Computed values

Formula & System & Theory & Remark & Result \\
\hline
amorphous SiO2 with 4.1 OH per nm² & C atom (in CH4Si; bonded to 3 H and Si) of the adsorbed product of the step O-H* + O-SiH2Me* → (O)2SiHMe* + H2 (earlier: SiH3Me binds at O-H and loses H as H2), coverage 0.69 per nm² & r2SCAN on r2SCAN+rVV10 geometries & one small patch, and a learned potential made the glass; the surface is metastable, as it has a lower form; the product may have lower forms & Q$_{Bader}$ of C (ground state) -0.78 e; net Bader charge of the core-ionized carbon atom, core-hole charge included -1.43 e; Bader electrons gained by the adsorbate upon core-hole creation (overestimates the charge transfer) 0.12 \\
4-atom Sb cluster on the bare InP(110) surface & prior to any reaction with the substrate & r2SCAN+rVV10 & this method missed its lab check & energy difference between heaped or upright and flat-lying structures (former minus latter) 0.43 eV \\